DFT results

Crystal; Symmetry; Case; Functional; Computed Eg^dir [eV]; experimental value
CuPt-ordered Ga₀.₅Al₀.₅As; -; -; HSEsol; 1.403; -
(0 1 0) Ge₂Sb₂Te₅ surface; Cm, No. 8; film thickness 6.0 Å; PBEsol; 0.466; bulk Ge2Sb2Te5 (hexagonal, P-3m1): optical gap 0.5 eV
(11-20) CuInSe₂ surface; R3m, No. 160; film thickness 8.2 Å; r2SCAN; 0.533; bulk CuInSe2 (chalcopyrite, I-42d): band gap 1.0 eV (direct)
(0 1 0) brookite TiO₂ surface; -; film thickness 9.3 Å; PBE; 2.613; bulk TiO2 (brookite, Pbca): band gap 3.2 eV